tetragonal Hg2GeTe4 in I-4
functional: r2SCAN+rVV10
magnetic moment per atom: 0.00 μB/atom